Q: What does GGA-PBEsol give for GeP2Te4 (I-4m2)?
A: The computed band gap is 0.00 eV.

Task: estimate the GGA-PBEsol result for CrGa4 (C2/m) (remark: doubtful: it includes the strain energy of another functional's geometry).
Answer: energy of formation 0.07 eV per atom

Task: estimate the PBE+D3(BJ) result for MoReS4 (Pm) (+2% biaxial strain in the (001) plane).
Answer: energy relative to the unstrained cell 7.280 meV/atom and mean in-plane stress, positive in tension 3.216 GPa

Q: What does SevenNet-0 (machine-learned potential) give for ScAlB2N4 (Pm) (-1% uniaxial strain along [001])?
A: The volume is 8.5 Å³ per atom.

Q: What does PET-OMat-S (machine-learned potential) give for K5CuSb2 (R-3m) (+2.4% biaxial (0001) strain at constant perpendicular cell length)?
A: The energy relative to the unstrained cell is 5.288 meV/atom and the mean in-plane stress, positive in tension is 0.902 GPa.

Task: estimate the LDA result for AlBNP (Amm2) (remark: doubtful: it includes the strain energy of another functional's geometry).
Answer: energy of formation -0.21 eV per atom

Task: estimate the MACE-MPA-0 (machine-learned potential) result for CoNi5Al6 (P2/m) (-1.6% biaxial strain parallel to (001)).
Answer: energy relative to the unstrained cell 4.665 meV/atom and mean in-plane stress, positive in tension -3.824 GPa

Task: estimate the r2SCAN+D3(BJ) result for Ga8Se5S3 (Cm) (-3.6% biaxial (100) strain at constant perpendicular cell length).
Answer: mean distance to the nearest neighbour 2.347 Å, shortest distance from S to its first shell of neighbours 2.299 Å and longest distance from S to its first shell of neighbours 2.310 Å